First-principles data

compound & case & functional & remark & PL FWHM (300 K, electron capture, initial charge -2) [eV] \\
\hline
monoclinic Ga$_{2}$O$_{3}$ & V$_{\mathrm{Ga}}$, Wyckoff site 4i, x = 0.09, y = 0, z = 0.29 & r2SCAN with HSE06 band edges & further charges may be stable & 0.66 \\